DFT results

Formula	Case	Functional	Remark	Vertical emission energy for recombination of a valence band hole with the defect in charge state 0 [eV]	Vertical photoionisation energy for hole release from charge state +1 [eV]
monoclinic HfO₂	interstitial hydrogen complexed with interstitial nitrogen (Hᵢ–Nᵢ), net spin 1 μB at charge +1 and 0 μB at charge 0, in a metastable form at charge +1	HISS	one charge is never the lowest (negative U); the host also self-traps holes; such values missed their lab check	0.26	3.87